Calculated properties

intermetallic LaCoGa₅ (space group P4/mmm, no. 123) by PET-OMat-S (machine-learned potential) -> volume 18.9 Å³/atom
intermetallic Y₆Ru₄AgAu (space group I4/mmm, no. 139) by vdW-DF3-opt1 -> volume 20.3 Å³/atom